| crystal | space group | system | theory | remark | result |
|---|---|---|---|---|---|
| initially clean buckled-dimer Si(100)-p(2×2) with 13.5 F atoms added per nm² | - | one impact of a neutral 25 eV Ar atom, incident along the normal, on a line that passes 1.99 Å from F 0.9 Å above the top and 1.23 Å from F 0.2 Å below the top, slab at 0 K, depths below the host's highest atom, negative above it | r2SCAN molecular dynamics | one trajectory, not a mean | gain in potential energy (at 32.7 fs) 4.46 eV; gain in potential energy (at 40.5 fs) 6.20 eV; gain in potential energy (at 89.6 fs) 15.95 eV; gain in potential energy (at 161.6 fs) 14.25 eV; gain in potential energy (at 215.6 fs) 12.71 eV; gain in potential energy (at 269.6 fs) 12.76 eV |
| metathesis reaction SnCl₄ + SiH₂I₂ → SnCl₃I + SiH₂ClI in the gas phase | - | - | PBE0-D3(BJ)//ωB97X-D3(BJ) | not checked against measurements | reaction enthalpy at 298 K -35.2 kJ/mol |
| L21 AlHfPd₂ | - | r2SCAN structure | HSE06 + Boltzmann transport with a constant mean free path | the same calculation in r2SCAN missed its lab check; the lattice has imaginary phonons at 295 K in one or more functionals | apparent carrier density from the size of the mean Hall coefficient at 295 K 64.6 ×10²² cm⁻³; Hall mobility at 295 K per nm of mean free path 0.0829 cm²/(V s) |
| zincblende Ge₀.₅Si₀.₅ | F4̄3m | Ca_{Si} center, ordered model, neutral, Ca relaxed off the site, 1e20 defects/cm³ | HSE06 (partly with r2SCAN force constants) + T-matrix and Boltzmann transport | the same calculation in r2SCAN missed its lab check; rough, as its electronic state depends on the k-points; the real, disordered material conducts heat much less well; rough, as it relaxed to another structure than r2SCAN's; that move may be an artifact of one k-point; rough, as its distortion may be an artifact of one k-point | mean phonon-defect scattering rate (0.5 THz) 0.25 ns⁻¹; mean phonon-defect scattering rate (1 THz) 5.8 ns⁻¹; mean phonon-defect scattering rate (1.5 THz) 120 ns⁻¹; mean phonon-defect scattering rate (2 THz) 220 ns⁻¹; mean phonon-defect scattering rate (3 THz) 170 ns⁻¹; mean phonon-defect scattering rate (4 THz) 130 ns⁻¹ |
| AlN(0001) with H background coverage around the reaction site | - | reaction NH2* + H* → NH* + H2(g) (elimination from an adsorbed fragment; the group's H leaves with the other site's H) at two neighbouring top atoms (Al-NH2 and Al-H), H on three top atoms in four, 1.00 nm² cell | ωB97M-V//r2SCAN+rVV10 | not checked against measurements; the surface rearranged as it relaxed | activation barrier 1.59 eV; reverse barrier (from the adsorbed products) 0.96 eV |
| F-terminated α-quartz SiO₂(0001) (9.7 F/nm²) | - | etch step (*O)SiF3 + HCl(g) → *OH + SiClF3(g) (HCl breaking the last Si-O back bond; once the site has reacted with 1 HF), 1.44 nm² cell | RPBE//r2SCAN+rVV10 | not checked against measurements | adsorption energy before reaction (negative if bound) 0.08 eV; reaction energy (from the separated reactants to the separated products) -0.25 eV; reaction energy (from the separated reactants to the adsorbed products, before desorption) -0.05 eV; desorption energy of the gaseous product -0.21 eV |
| Si₄O₅N₂/Si(001) stack | - | interface 1 | HISS | one small model of the interface; the same calculation in HSE06 missed its lab check | valence band offset (VBM of Si less that of amorphous Si4O5N2) 2.82 eV; conduction band offset (CBM of amorphous Si4O5N2 less that of Si) 2.64 eV |
| gas-phase RhCl₃ + SiCl₃ → RhCl₂ + SiCl₄ abstraction transition state | - | doublet path | ωB97X-D3(BJ) | - | Rh-Cl distance (breaking bond) 2.19 Å; Rh-Cl Mayer bond order (breaking bond) 1.03; Si-Cl distance (forming bond) 3.20 Å; Si-Cl Mayer bond order (forming bond) 0.06 |
| Pd_ad on free-standing ML 2H-MoTe₂ | - | - | rev-vdW-DF2 | - | most stable charge with Fermi level in mid gap 0.00 e |
| gaseous Si(NMe2)(OH)3 | - | - | PBE0-D3(BJ) | - | Si-N distance (centre to ligand) 1.697 Å; Si-O distance (centre to ligand) 1.644 Å; intrinsic atomic orbital charge on the central Si 1.75 e; Bader charge on the central Si 3.24 e |
| gas-phase dissociative electron attachment e⁻ + MoCpBr → MoCp + Br⁻ | - | - | ωB97M-V//ωB97X-D3(BJ) | not checked against measurements | thermochemical threshold energy at 0 K 1.38 eV |
| W2N | I41/amd | randomly placed Cl atoms on N sites, 12.0 per 100 lattice sites, or 36% of the N sites, atoms at rest, averaged over directions | LDA + Kubo-Greenwood on PBEsol geometries | not checked against measurements; the lattice partly rebuilt itself on relaxing; a cell changed shape, which a film might not allow; not fully relaxed | residual resistivity 184 μΩ cm; residual resistivity per defect concentration 15 μΩ cm per % of sites |
| ZnTe (zinc telluride) | F4̄3m | P_{Zn} center, with the pure elements as reservoirs | rev-vdW-DF2 with HSE06 band edges | not checked against measurements | formation energy with Fermi level in mid gap 2.98 eV; most stable charge with Fermi level in mid gap 1 e |
| zincite (zinc(II) oxide) | - | Au_{Zn} center, charge +2, spin 1/2, about Cs symmetry, nucleus: Au with 5 O at 2.01 to 2.31 Å, part of the defect, 2.31 Å from the atom with the most spin | PBEsol on HSE06 geometries | - | net spin on the atom (in its Voronoi cell) 0.149 electrons |
| pair of neutral Be and Ti atoms in vacuum | - | lowest electronic state found, positive if the Ti end is positive | scalar-relativistic r2SCAN | - | dipole moment (0.7 Å apart) 3.18 D; dipole moment (0.8 Å apart) 3.74 D; dipole moment (0.9 Å apart) 4.11 D; dipole moment (1 Å apart) 4.28 D; dipole moment (1.1 Å apart) 4.29 D; dipole moment (1.2 Å apart) 4.11 D |
| pair of neutral B and Ag atoms in vacuum | - | lowest electronic state found | scalar-relativistic r2SCAN | - | energy of the next electron configuration found above the lowest (1.6 Å apart) 0.27 eV; energy of the next electron configuration found above the lowest (1.8 Å apart) 0.33 eV |